V3Mo2Mn (Cmmm) was studied in r2SCAN meta-GGA, where its states at the Fermi level equals 0.49 per eV per atom.

Within r2SCAN meta-GGA, HfAu2Zn3 (#191) is found to have a states at the Fermi level of 0.31 per eV per atom.

RuRh3Al4 (#47) was studied in r2SCAN meta-GGA, where its states at the Fermi level equals 0.17 per eV per atom.

CaYMgZn (#99) was studied in r2SCAN meta-GGA, where its states at the Fermi level equals 0.68 per eV per atom.

Within r2SCAN meta-GGA, FePt9Ga2 (#123) is found to have a states at the Fermi level of 0.64 per eV per atom.

Co3PdN (#221) was studied in r2SCAN meta-GGA, where its states at the Fermi level equals 0.77 per eV per atom.

CuAuSe2 (#12) was studied in r²SCAN+rVV10, where its states at the Fermi level equals 0.21 per eV per atom.

Ba3Au4P2 (#12) was studied in r²SCAN+rVV10, where its states at the Fermi level equals 0.19 per eV per atom.

Within r2SCAN meta-GGA, Zr8Cu3Zn (P4/mmm) is found to have a states at the Fermi level of 0.67 per eV per atom.

Within r2SCAN meta-GGA, MgPd8Ga2 (#12) is found to have a states at the Fermi level of 0.35 per eV per atom.

CoRuAlGe (F-43m) was studied in r2SCAN meta-GGA, where its states at the Fermi level equals 0.28 per eV per atom.

Within r2SCAN meta-GGA, ScCu5Au6 (#65) is found to have a states at the Fermi level of 0.38 per eV per atom.

Within r2SCAN meta-GGA, Zr2Ti3Ni2 (#12) is found to have a states at the Fermi level of 0.88 per eV per atom.

Within r2SCAN meta-GGA, SrPd2P2 (#123) is found to have a states at the Fermi level of 0.33 per eV per atom.

W2B3 (#44) was studied in r2SCAN meta-GGA, where its states at the Fermi level equals 0.25 per eV per atom.

Within r2SCAN meta-GGA, Hf2CuAu (#99) is found to have a states at the Fermi level of 0.54 per eV per atom.

Within r2SCAN meta-GGA, Ca3HfTa3N8 (R-3m) is found to have a states at the Fermi level of 0.15 per eV per atom.

Within r2SCAN meta-GGA, LaMgPd4Sn2 (#166) is found to have a states at the Fermi level of 0.50 per eV per atom.

NdRu2Si2 (I4/mmm) was studied in r2SCAN meta-GGA, where its states at the Fermi level equals 0.41 per eV per atom.

Within r2SCAN meta-GGA, Mg8Pd2Bi (#12) is found to have a states at the Fermi level of 0.37 per eV per atom.

RhAu5Zn8 (#82) was studied in r2SCAN meta-GGA, where its states at the Fermi level equals 0.31 per eV per atom.

Ca2Pt2Ge (#15) was studied in r2SCAN meta-GGA, where its states at the Fermi level equals 0.46 per eV per atom.

PdPt2Ga6 (P-3m1) was studied in r2SCAN meta-GGA, where its states at the Fermi level equals 0.35 per eV per atom.

Within r2SCAN meta-GGA, CaMg7 (#187) is found to have a states at the Fermi level of 0.45 per eV per atom.